Computed values

1. Pd₄W (0 0 1) [I4/m], 7.6 Å film: HISS+SOC (remark: doubtful: it includes the strain energy of another functional's geometry) surface energy per unit area 2.2 J/m^2
2. Cu₂BeSiTe₄ [I4̄2m], Pd dopant on a Cu site, 1 in 8: r2SCAN+rVV10 substitutional energy 0.3 eV
3. Ga₆ScY₂ [P6/mmm]: r2SCAN (remark: doubtful: it includes the strain energy of another functional's geometry) ΔH_f -0.7 eV/atom
4. SnIn (0 0 1) [Pmmn], 6.7 Å film: HISS (remark: doubtful) workfunction 4.5 eV
5. GaIn₂N₃ [P3̄m1]: r2SCAN cell volume per atom 12 Å^3/atom
6. IrLa₂Ge, (100) surface slab, about 11 Å thick (on the ordered crystal's own axes), with Y for the outermost La: PBEsol DOS within ~0.2 eV of E_F 0.967 states/eV per atom
7. Pd₂Ca₄N (1 0 0) [I4/mmm], 9.3 Å film: PBEsol surface energy per unit area 0.7 J/m^2
8. ZrNbO4F [P2221], Cl substituting for O (next to 1 Nb), 1 in 16: optPBE-vdW calculated energy of the lowest unoccupied state relative to the highest occupied state 0.000 eV
9. Al₉NbTi₂ (0 0 1) [Immm], 5.7 Å film: HSE06 calculated E_g 0.0 eV
10. GaCrSe₃ [Cmc2₁], two-dimensional crystal, 1 layer: SOGGA magnetization M 0.6 μB/atom
11. FeCrY₂ [R3m], vanadium dopant on a Cr site, 1 in 7: PBEsol substitutional energy 0.0 eV
12. Bi3InSe6 [Cm], Si substituting for Bi (site 1 of 3), 1 in 9: r2SCAN+D3(BJ) lattice parameter along the a axis 7.067 Å, unit-cell parameter b 4.084 Å, unit-cell parameter c 19.58 Å, average distance from the impurity site to the 6 nearest atoms 2.936 Å, per-atom volume change ΔV/V_0 -0.114 %